tetragonal Bi₂SnY₄ (space group I-42d), Al dopant on a Sn site (Al(Sn)), 1-in-4 replacement by r2SCAN+SOC → density of electronic states g(E) within roughly 0.4 eV on either side of the Fermi level 0.837 states/eV per atom
Ti4CoPt3Si4 (space group Pm), Pd substituting for Pt (site 2 of 3), 1 in 6 by HSE06 → density of electronic states g(E) within roughly 0.4 eV on either side of the Fermi level 0.346 states/eV per atom
alpha-titanium(III) oxide, Pd dopant on a Ti site (Pd(Ti)), 1-in-16 replacement by r2SCAN → density of electronic states g(E) within roughly 0.4 eV on either side of the Fermi level 0.472 states/eV per atom
rhombohedral CuPt₄Se₈ (space group R-3m) by r2SCAN+SOC (remark: doubtful: the k-mesh, or the interpolation on it, may be too coarse) → density of electronic states g(E) within roughly 0.4 eV on either side of the Fermi level 0.260 states/eV per atom
cubic InCu₄Ag (space group F-43m), neutral Ag vacancy (V(Ag)), 24-atom simulation cell by HSE06 → density of electronic states g(E) within roughly 0.4 eV on either side of the Fermi level 0.287 states/eV per atom
rhombohedral Pd₃PtSr₂ (space group R-3m), Ni dopant on a Pt site (Ni(Pt)), 1-in-4 replacement by PBEsol → density of electronic states g(E) within roughly 0.4 eV on either side of the Fermi level 0.513 states/eV per atom
monoclinic InIr₂Sc₄ (space group C2/m) by r2SCAN-L → density of electronic states g(E) within roughly 0.4 eV on either side of the Fermi level 0.576 states/eV per atom
Hf3N (space group P6322), Mo substituting for Hf, 1 in 18 by mBEEF → density of electronic states g(E) within roughly 0.4 eV on either side of the Fermi level 0.561 states/eV per atom